Simulation summary

| Crystal | Space group | Theory | Hole Frohlich coupling | Mean longitudinal polar phonon [meV] |
|---|---|---|---|---|
| LaBa2SbO6 | No. 148 | r2SCAN | 7.98 | 53 |